Calculated properties

PBEsol run on LuYLa2O6 (P3m1, no. 156), neutral lutetium-on-lanthanum antisite (Lu_La) (site 1 of 2), 30-atom cell finished: average outward displacement of the defect's nearest neighbors = -0.151 Å, maximum host-atom displacement = 0.288 Å
optB88-vdW run on ZrHfS3Se (Cm, no. 8) (remark: doubtful) finished: effective mass of electrons = 0.55 m0
PBE run on monoclinic HfO2 (P21/c), (001) surface, 5.3 Å film (remark: doubtful: the cells may differ in a second way, such as a distortion that only some of them made, so their differences needn't come from the stated change) finished: ionisation energy = 7.06 eV
PBEsol run on chalcopyrite SnCdAs2 finished: ΔH_f = -0.09 eV atom⁻¹; vs observed: formation enthalpy -60.7 kJ/mol
HSE03 run on CrPS4 (C2/m, no. 12), two-dimensional structure, 2 layers finished: magnetization M = 0.50 μB/atom
PBEsol+D3(BJ) run on ZnCdO2 (P3m1, no. 156), (11-20) face, 6.9 Å film (remark: doubtful: it includes the strain energy of another functional's geometry) finished: surface energy σ = 0.98 J m⁻²
optB86b-vdW run on AlGa2Sc2N5 (R-3m, no. 166), neutral scandium-on-aluminum antisite (Sc_Al), 40-atom cell, from the pure elements (remark: doubtful: it includes the strain energy of another functional's geometry) finished: energy of formation = -0.98 eV
r2SCAN+D3(BJ) run on tetragonal LiH2N, neutral lithium vacancy (V_Li) (4-fold site), 32-atom cell finished: total magnetization of the cell = 1 μ_B, max. atomic spin moment m_s = 0.157 μ_B
HSE06@PBE run on Bi2Te3 (R-3m), sheet, 3 layers finished: E_vac − E_CBM = 4.31 eV; vs observed: Bi2Te3 (R-3m): electron affinity 5.2 eV
r2SCAN+D4 run on BiSbTe3 (R3m, no. 160), neutral bismuth vacancy (V_Bi), 35-atom cell, from the pure elements (remark: doubtful: it includes the strain energy of another functional's geometry) finished: energy of formation = 1.88 eV
PBEsol run on Pt2GeSi (P21/m, no. 11), (010) face, 3.7 Å film (remark: doubtful: it includes the strain energy of another functional's geometry) finished: surface energy σ = 1.31 J m⁻²
PBEsol run on NbMo2VO8 (Pmmm, no. 47), bismuth dopant on a molybdenum site (Bi_Mo) (site 1 of 2), 25% Bi finished: density of states within about 0.4 eV of the Fermi energy = 0.573 states/eV per atom, spin polarisation of the electronic states near the Fermi level = 27.74 %
PBE run on NbTaO5 (Immm, no. 71) finished: cell parameter a = 3.861 Å, b-axis length = 7.767 Å, lattice parameter c = 13.16 Å
r2SCAN run on CuAu-type BiNa, (110) face, 4.8 Å film finished: density of states within about 0.2 eV of the Fermi energy = 0.253 states/eV per atom
rVV10 run on Ge4NF4Cl (Cm), sheet, 1 layer (remark: doubtful) finished: E_vac − E_CBM = 2.36 eV
PBE run on GaInO3 (Cm, no. 8), fluorine dopant on an oxygen site (F_O) (next to 2 Ga), 1 in 18 finished: cell parameter a = 13.18 Å, b-axis length = 3.302 Å, lattice parameter c = 6.155 Å, average distance from the impurity site to the 2 nearest atoms = 2.062 Å, relative change in volume per atom = 3.275 %